First-principles data

Na₂PbBr₄ (C2/m, No. 12)
functional: r2SCAN
effective mass of electrons: 2.74 mₑ